Computed values

Compound; Symmetry; System; Functional; E_vac − E_F [eV]
Co₃ZnC (cobalt zinc carbide); Pm-3m; (1 1 0) face, top layer 2 Co, then CoZnC; r²SCAN; 4.26